{"formula": "Bi₄Sb₂Se₄Te₅", "sg": "Cm", "case": "ultrathin sheet, 1 monolayer", "xc": "r²SCAN+D3(BJ)", "harmonic mean of the directional hole effective masses [m_0]": 0.636}
{"formula": "nordenskiöldine (CaB₂SnO₆)", "case": "neutral H at an interstitial site, cell size N_atoms = 40", "xc": "GW (G0W0@r²SCAN)", "theoretical widest band gap in the vicinity of the Fermi level [eV]": 2.767, "theoretical HOMO-LUMO gap [eV]": 2.506}
{"formula": "Ti₂CoPd", "sg": "P4/mmm", "case": "Ta substitutional on Ti, on 1 of 16 sublattice sites", "xc": "r2SCAN", "remark": "doubtful", "cell length a [Å]": 2.882, "c lattice constant [Å]": 6.951, "average distance from the dopant site to its 12 nearest neighbors [Å]": 2.771, "ΔV_atom/V_atom [%]": -0.036}
{"formula": "ordered Cd₀.₈Hg₀.₂Se(112̄0) surface", "sg": "R3m", "case": "8.6 Å thick film", "xc": "HSEsol", "ionization energy [eV]": 6.22}
{"formula": "Ba₂Pd₄GaSb₃", "sg": "P4̄m2", "xc": "r2SCAN", "cell length a [Å]": 4.704, "c lattice constant [Å]": 10.72}
{"formula": "ordered Ru₈Si₀.₅Ge₀.₅", "sg": "C2/m", "xc": "PBEsol", "remark": "doubtful: it relaxed to a cell whose proportions differ from the given one's by over 8%", "mean density of states in a window of roughly ±0.4 eV centred on E_F [states/eV per atom]": 0.924, "Ru₈Ge–Ru₈Si mixing energy (I4/mmm endmembers as reference) [meV per atom]": 0.484}
{"formula": "EuCoGe₃", "sg": "I4mm", "case": "Al substitutional on Ge (6-fold site), on 1 of 15 sublattice sites", "xc": "r2SCAN", "ΔE_sub [eV]": -0.04}
{"formula": "VMoF₆", "sg": "R3̄", "case": "neutral vanadium vacancy, cell size N_atoms = 32", "xc": "r²SCAN+rVV10", "cell spin magnetic moment [μ_B]": 15, "largest single-site spin moment (m_max) [μ_B]": 1.896}
{"formula": "NbRh(101) surface", "sg": "P4/mmm", "case": "4.6 Å thick film", "xc": "PBEsol+DMFT", "largest paramagnetic-state d-shell local moment at long times [μ_B]": 0.207, "largest instantaneous d-shell magnetic moment [μ_B]": 1.763, "quasiparticle mass enhancement": 1.159}
{"formula": "Mg₁₂PdIn₃", "sg": "P4/mmm", "case": "Ca substitutional on Mg (site 1 of 5), 8.33% Ca-doped", "xc": "PBEsol", "mean density of states in a window of roughly ±0.4 eV centred on E_F [states/eV per atom]": 0.426}
{"formula": "Ir₃Si(101) surface", "sg": "I4/mcm", "case": "6.6 Å thick film", "xc": "vdW-DF2", "remark": "doubtful: it includes the strain energy of another functional's geometry", "specific surface energy [J m-2]": 1.71}
{"formula": "ThZr2O6", "sg": "C2/m", "xc": "PBEsol", "Voigt–Reuss–Hill shear modulus [GPa]": 56.33, "aggregate Young's modulus Y (VRH) [GPa]": 149.1, "frequency of the highest optical mode at Γ in the computed cell [cm⁻¹]": 710.9, "isotropic Poisson ratio (VRH)": 0.323, "longitudinal sound velocity v_l (polycrystalline) [km/s]": 5.753, "shear sound speed (polycrystalline) [km/s]": 2.939}
{"formula": "CoPt2Ni", "sg": "I4/mmm", "case": "(100) surface, 5.7 Å film", "xc": "HSE06", "remark": "doubtful: it includes the strain energy of another functional's geometry", "specific surface energy [J m-2]": 1.98}
{"formula": "gadolinium tritelluride (GdTe₃)", "sg": "Cmcm", "case": "ultrathin sheet, 1 monolayer", "xc": "rVV10+SOC", "remark": "doubtful", "mean density of states in a window of roughly ±0.2 eV centred on E_F [states/eV per atom]": 0.441}
{"formula": "Sr₄ZnCdO₆", "sg": "C2/m", "xc": "AM05", "electron effective mass m* [m_0]": 0.38}
{"formula": "Fe₆Co₅Pt", "sg": "P3̄m1", "case": "Ru substitutional on Fe (next to 8 Co and 6 Fe), on 1 of 18 sublattice sites", "xc": "PBEsol", "ΔE_sub [eV]": 0.81}
{"formula": "Pb₅SnS₄Se₂(101̄0) surface", "sg": "P3̄m1", "case": "7.3 Å thick film", "xc": "SOGGA", "ionization energy [eV]": 4.90}
{"formula": "NbCoC₂", "sg": "P4/mmm", "xc": "PBEsol", "mean atomic volume [Å^3/atom]": 9.7}
{"formula": "Ta₂NiGe", "sg": "P2₁/m", "xc": "r2SCAN", "formation enthalpy [eV/atom]": -0.34}
{"formula": "NbWTe₄", "sg": "Cm", "case": "ultrathin sheet, thickness of 2 layers", "xc": "LDA", "mean density of states in a window of roughly ±0.2 eV centred on E_F [states/eV per atom]": 0.593}
{"formula": "Ba₂AuS₂Cl", "sg": "C2/m", "xc": "PBEsol", "remark": "doubtful: the cells may differ in a second way, such as a distortion that only some of them made, so their differences needn't come from the stated change", "harmonic mean of the directional hole effective masses [m_0]": 1.528}
{"formula": "ThTa2O7", "sg": "P-1", "case": "neutral O vacancy (site 7 of 7), 40-atom cell, from the pure elements", "xc": "r²SCAN+D3(BJ)-ATM", "remark": "doubtful: it includes the strain energy of another functional's geometry", "defect formation energy [eV]": 5.73}
{"formula": "Y₃Ge₂(101) surface", "sg": "P4/mbm", "case": "3.7 Å thick film", "xc": "r2SCAN", "average nearest-neighbor distance ⟨d_NN⟩ [Å]": 2.788, "slab thickness between the outermost nuclei [Å]": 2.714, "shortest nearest-neighbor distance [Å]": 2.648}
{"formula": "LaFeSi₂(100) surface", "sg": "Cmcm", "case": "10.3 Å thick film", "xc": "optB88-vdW", "net spin moment [μB per atom]": 0.41}
{"formula": "Sc5Ru4In", "sg": "P4/mmm", "xc": "mBEEF", "remark": "doubtful: it includes the strain energy of another functional's geometry", "formation enthalpy [eV/atom]": -0.62}
{"formula": "Sc2ZrS3", "sg": "P63/mmc", "case": "neutral S vacancy (next to 6 Sc), 36-atom cell, from the pure elements", "xc": "vdW-DF-C09", "remark": "doubtful: it includes the strain energy of another functional's geometry", "defect formation energy [eV]": 4.60}
{"formula": "Sc₂SbTe(112̄0) surface", "sg": "R3̄m", "case": "8.2 Å thick film", "xc": "LDA", "mean density of states in a window of roughly ±0.2 eV centred on E_F [states/eV per atom]": 0.755}
{"formula": "Hf₃S₅Te", "sg": "R3", "xc": "HSE06+D3", "electron effective mass m* [m_0]": 0.56}
{"formula": "Nb₅In₂(100) surface", "sg": "C2/m", "case": "9.9 Å thick film", "xc": "HSE06", "theoretical E_g [eV]": 0.00}
{"formula": "MgLa2InN", "sg": "P4/mmm", "case": "Fe substituting for Mg, 1 in 6", "xc": "HSE06", "mean density of states in a window of roughly ±0.4 eV centred on E_F [states/eV per atom]": 0.308, "spin polarization P close to the Fermi level [%]": -1.99, "cell spin magnetic moment [μ_B]": 3.184, "largest single-site spin moment (m_max) [μ_B]": 3.030}
{"formula": "Y₂RhPd(110) surface", "sg": "Fm3̄m", "case": "9.7 Å thick film", "xc": "LDA", "remark": "doubtful: it includes the strain energy of another functional's geometry", "specific surface energy [J m-2]": 1.31}
{"formula": "In2Ga2P3As", "sg": "Cm", "case": "Al substituting for In (next to 4 P), 1 in 8", "xc": "HSE06", "remark": "doubtful: it includes the strain energy of another functional's geometry", "ΔE_sub [eV]": -0.79}